r²SCAN+rVV10 run on a free-standing (111) film of 5 cation layers cut from polar orthorhombic (Pca21) HfO2, polar axis c, at +3% biaxial strain, with 1 × (OH⁻ added on the positive face and H⁺ added on the negative face) per 48 Å² cell (remark: not checked against measurements) finished: mean nearest-neighbor cation–anion distance in cation layer 1 from the polarization's positive face = 2.119 Å, mean nearest-neighbor cation–anion distance in cation layer 2 from the polarization's positive face = 2.138 Å, mean nearest-neighbor cation–anion distance in cation layer 3 from the polarization's positive face = 2.144 Å, mean nearest-neighbor cation–anion distance in cation layer 4 from the polarization's positive face = 2.144 Å, mean nearest-neighbor cation–anion distance in cation layer 5 from the polarization's positive face = 2.121 Å
r²SCAN+rVV10 run on freestanding ZrO2 membrane with (111) faces and 5 cation layers, derived from the polar oIII polymorph (Pca2_1), polar axis: c, cell: 1x2 (92 Å²), positive face: F⁻ added, negative face: F replaces O, 3 of each per cell (remark: not checked against measurements) finished: mean nearest-neighbor cation–anion distance in cation layer 1 from the polarization's positive face = 2.125 Å, mean nearest-neighbor cation–anion distance in cation layer 2 from the polarization's positive face = 2.169 Å, mean nearest-neighbor cation–anion distance in cation layer 3 from the polarization's positive face = 2.150 Å, mean nearest-neighbor cation–anion distance in cation layer 4 from the polarization's positive face = 2.147 Å, mean nearest-neighbor cation–anion distance in cation layer 5 from the polarization's positive face = 2.119 Å
r²SCAN+rVV10 run on freestanding Hf0.5Zr0.5O2 membrane with (010) faces and 2 cation layers, derived from the polar oIII polymorph (Pca2_1), polar axis c, Hf and Zr in alternate planes, in-plane lattice relaxed, with areas as cut, bare (remark: not checked against measurements; the film left that phase as it relaxed, and what it became depends on the search) finished: mean nearest-neighbor cation–anion distance in cation layer 1 from the surface (two-face average) = 2.070 Å
r²SCAN+rVV10 run on isolated slab of 6 cation layers cleaved from bulk brookite TiO2 parallel to (100), indexed with a = 9.2 Å, b = 5.4 Å, c = 5.1 Å, O adatoms in a peroxo configuration, 1 per 28 Å² cell on each face (remark: not checked against measurements) finished: mean nearest-neighbor cation–anion distance in cation layer 1 from the surface (two-face average) = 1.907 Å, mean nearest-neighbor cation–anion distance in cation layer 2 from the surface (two-face average) = 1.942 Å, mean nearest-neighbor cation–anion distance in cation layer 3 from the surface (two-face average) = 1.943 Å